Simulation summary

MnNb5 (Cmmm, orthorhombic) was studied in DFT (PBEsol), where its density of states within about 0.2 eV of the Fermi level equals 0.950 states/eV per atom, its shear modulus (Hill average) equals 46.81 GPa, its Young's modulus (Hill average) equals 130.1 GPa, its Poisson's ratio (Hill average) equals 0.389, its longitudinal speed of sound in a polycrystal equals 5.410 km/s and its transverse speed of sound in a polycrystal equals 2.304 km/s. ordered Mg0.4Zn0.6O (I4/mmm, tetragonal) ((001)-plane biaxial strain: +2%) was studied in HSE06+BSE, where its refractive index at 589 nm with excitons equals 2.036. InTlCaBr4 (Cm, monoclinic) was studied in DFT (r2SCAN), where its mean electronic relative permittivity equals 3.831 and its long-wavelength refractive index (mean over directions) equals 1.957. CuY2Mg (P4/mmm, tetragonal) (fixed MgY2Ag cell) was studied in optB88-vdW, where its calculated band gap equals 0.00 eV.